* Zn2In3AlO8 in R-3m, Sn substituting for In, 1 in 6: HSE06 hybrid DFT (remark: doubtful: it includes the strain energy of another functional's geometry) substitution energy 1.3 eV
* SbScSe2Te in P1, Sn(Sb) (next to 6 Se), 1 in 6: BEEF-vdW (remark: doubtful: it includes the strain energy of another functional's geometry) substitution energy -0.2 eV
* As3Sb2TeY6 in P-1, Mo(Sb), 1 in 6: r2SCAN meta-GGA (remark: doubtful) substitution energy 6.3 eV
* orthorhombic CuGeO3, Pb(Ge), 1 in 8: MACE-MPA-0+D3(BJ) (machine-learned potential) (remark: not the ground state) substitution energy 3.0 eV
* β-ZnP2 in P21/c, Au substituting for P (site 4 of 4), 1 in 16: SevenNet-l3i5 (machine-learned potential) substitution energy 0.9 eV
* In3Te4 in R-3m, Bi(In) (site 1 of 2), 1 in 12: HSE06+D3(BJ) (remark: doubtful: it includes the strain energy of another functional's geometry) substitution energy 0.7 eV
* MoSSe in P3m1, Bi(Se) (site 3 of 3), 1 in 12: rev-vdW-DF2 substitution energy 2.1 eV
* ordered Ta0.375Nb0.625P in Cm, Bi(P) (site 4 of 8), 1 in 16: GGA-PBEsol substitution energy 4.1 eV
* MoNbW6 in Cmmm, Hf(Nb), 1 in 4: PET-MAD-S 1.6 (machine-learned potential) substitution energy 0.0 eV
* fluorite CeO2, Pr(Ce), 1 in 16: SevenNet-0 (machine-learned potential) substitution energy 1.8 eV
* AgNbO7Se2 in Cmcm, S(Se), 1 in 8: r2SCAN+rVV10 (remark: doubtful: it includes the strain energy of another functional's geometry) substitution energy -1.0 eV
* Mg2CuGaS4 in I-42m, Se substituting for S, 1 in 16: HSE06 hybrid DFT substitution energy 0.3 eV
* Al7AsP6 in Imm2, Mg(Al) (site 1 of 4), 1 in 14: HSE06 hybrid DFT (remark: doubtful: it includes the strain energy of another functional's geometry) substitution energy 1.7 eV
* Al3Pt2 in P-3m1, Na(Pt), 1 in 18: OFR2 (remark: doubtful: it includes the strain energy of another functional's geometry) substitution energy 4.1 eV
* FO4RbS in P-1, P(O) (site 4 of 4), 1 in 16: r2SCAN meta-GGA substitution energy -0.4 eV
* Sc4InC2S in P-6m2, Zn substituting for In, 1 in 4: DFT-LDA (remark: doubtful: it includes the strain energy of another functional's geometry) substitution energy 1.0 eV
* ilmenite-type NiO3Ti, Si(Ni), 1 in 8: BEEF-vdW (remark: not the ground state; doubtful: it includes the strain energy of another functional's geometry) substitution energy -2.6 eV
* Y3CuSiS7 in P63, Se substituting for S (site 1 of 3), 1 in 28: GGA-PBEsol substitution energy 0.5 eV
* O3SiSr in Pm-3m, Ba(Sr), 1 in 8: optB88-vdW (remark: doubtful: it includes the strain energy of another functional's geometry) substitution energy 1.5 eV
* Ag2Au2Mg2ScZr in P-4m2, Na(Zr), 1 in 4: GGA-PBEsol substitution energy 0.9 eV
* AuPd in R-3m, Ag(Au), 1 in 16: GGA-PBEsol (remark: doubtful) substitution energy -0.1 eV
* Se4Ti5 in I4/m, Mg(Ti) (12-fold site), 1 in 15: HSE06 hybrid DFT substitution energy 1.3 eV
* Cu3Sn in I4/mmm, Li substituting for Cu (site 2 of 2), 1 in 24: r2SCAN meta-GGA substitution energy -0.6 eV
* MgPtSn in P-62m, Ni(Pt) (next to 3 Mg and 6 Sn), 1 in 9: r2SCAN meta-GGA substitution energy 1.0 eV